* GeSc2SeTe3 (Imm2), (100) surface, 8.7 Å film: PBE nearest-neighbor distance averaged over all atoms 2.708 angstrom, film thickness measured between the outermost atomic centers 6.678 angstrom, shortest interatomic distance d_min 2.516 angstrom